- Ir10CoAu in C2/m, monoclinic: r²SCAN DOS within ~0.4 eV of EF 1.169 states/eV per atom, energy relative to the composition-weighted average of Ir5Au and Ir5Co in their Cmmm forms 24.42 meV per atom